Within r²SCAN+rVV10, Ga2SiS (space group I-42d) is found to have a G-modulus of 41 GPa and a modulus of elasticity of 103 GPa.

In the lab, GeO2 (amorphous) shows a Young's modulus of 43 GPa. In the lab, GeO2 (amorphous, vitreous) shows a shear modulus of 18.1 GPa (298 K). GeO2 (space group C2/m) was studied in r²SCAN+U, where its G-modulus equals 99 GPa and its modulus of elasticity equals 256 GPa.

Within r2SCAN, Pt5TlAs (space group P4/mmm) is found to have a G-modulus of 52 GPa and a modulus of elasticity of 143 GPa.

Within r²SCAN+rVV10, YbNiSn (space group Pnma) is found to have a G-modulus of 35 GPa and a modulus of elasticity of 94 GPa.

Ti2AsTe2 (space group R-3m) was studied in r²SCAN+D4, where its G-modulus equals 25 GPa and its modulus of elasticity equals 63 GPa.

SrHf4N6 (space group C2/m) was studied in r2SCAN, where its G-modulus equals 99 GPa and its modulus of elasticity equals 249 GPa.

Rb2In2B2P4O16(OH)2 (space group P-1) was studied in r2SCAN, where its G-modulus equals 32 GPa and its modulus of elasticity equals 82 GPa.

LaB2C (space group R-3m) was studied in r2SCAN, where its G-modulus equals 103 GPa and its modulus of elasticity equals 249 GPa.

Within r2SCAN, PrPt3Cu2 (space group P6/mmm) is found to have a G-modulus of 73 GPa and a modulus of elasticity of 192 GPa.

Within r2SCAN, CaNd5In3 (space group P-62m) is found to have a G-modulus of 25 GPa and a modulus of elasticity of 64 GPa.

Zn3Al2S6 (space group R3) was studied in r²SCAN+rVV10, where its G-modulus equals 30 GPa and its modulus of elasticity equals 77 GPa.

Within r2SCAN, MnNi5 (space group C2/m) is found to have a G-modulus of 94 GPa and a modulus of elasticity of 242 GPa.

Within r2SCAN, Pt5Al3 (space group Pbam) is found to have a G-modulus of 71 GPa and a modulus of elasticity of 193 GPa.

TaNi9Sb2 (space group P4/mmm) was studied in r2SCAN, where its G-modulus equals 84 GPa and its modulus of elasticity equals 221 GPa.

In4SnTe7 (space group Pmn2_1) was studied in r²SCAN+rVV10, where its G-modulus equals 9 GPa and its modulus of elasticity equals 23 GPa.

Ba3NbO6 (space group P1) was studied in r2SCAN, where its G-modulus equals 29 GPa and its modulus of elasticity equals 78 GPa.

Li2CdSiS4 (space group Pmn21) was studied in r2SCAN, where its G-modulus equals 19 GPa and its modulus of elasticity equals 50 GPa.

MnBO3 (space group C2/c) was studied in r2SCAN, where its G-modulus equals 75 GPa and its modulus of elasticity equals 196 GPa.

Y10Pb3Sn3 (space group P-62m) was studied in r2SCAN, where its G-modulus equals 46 GPa and its modulus of elasticity equals 112 GPa.

Rh2Se9Cl6 (space group I41/a) was studied in r²SCAN+rVV10, where its G-modulus equals 9 GPa and its modulus of elasticity equals 24 GPa.

Bi2Se2S (space group R-3m) was studied in r²SCAN+D4, where its G-modulus equals 19 GPa and its modulus of elasticity equals 48 GPa.

Y3Pd2Ag3 (space group P-62m) was studied in r²SCAN+rVV10, where its G-modulus equals 32 GPa and its modulus of elasticity equals 84 GPa.

CaCoGe2O6 (space group C2/c) was studied in r2SCAN, where its G-modulus equals 50 GPa and its modulus of elasticity equals 131 GPa.

ZnScGaO4 (space group R3m) was studied in r2SCAN, where its G-modulus equals 69 GPa and its modulus of elasticity equals 184 GPa.

Within r²SCAN+rVV10, Hg7Cd4MoTe8S4 (space group P1) is found to have a G-modulus of 10 GPa and a modulus of elasticity of 27 GPa.

Mo4N3 (space group C2/m) was studied in r2SCAN, where its G-modulus equals 156 GPa and its modulus of elasticity equals 404 GPa.

MgAl2SiN4 (space group I-42m) was studied in r2SCAN, where its G-modulus equals 120 GPa and its modulus of elasticity equals 301 GPa.

Within r2SCAN, CuRhTe4 (space group P2/m) is found to have a G-modulus of 26 GPa and a modulus of elasticity of 63 GPa.

Sr2GeSiAs4 (space group I-4) was studied in r²SCAN+rVV10, where its G-modulus equals 17 GPa and its modulus of elasticity equals 46 GPa.

Within r2SCAN, full-Heusler Ni2NbGa is found to have a G-modulus of 49 GPa and a modulus of elasticity of 136 GPa.

Cd2GeTe4 (space group I-4) was studied in r²SCAN+rVV10, where its G-modulus equals 16 GPa and its modulus of elasticity equals 41 GPa.

Within r2SCAN, LaMgCu2 (space group P6_3/mmc) is found to have a G-modulus of 23 GPa and a modulus of elasticity of 61 GPa.